Task: estimate the PBE result for ordered Ba0.5Sr0.5Hf0.5Ti0.5O3 (space group Pmmm, No. 47) (+0.75% [001] uniaxial strain).
Answer: volume 13.7 Å³ per atom

Task: estimate the PBEsol result for ordered Ta0.5Nb0.5N (space group P-3m1, No. 164).
Answer: volume 10.4 Å³ per atom